SnPb3S8 (P422) by r2SCAN (remark: doubtful: the cell and its end members may not have kept one structure) -> energy of mixing from PbS2 and SnS2 in the I4/mcm structure 0.869 meV/atom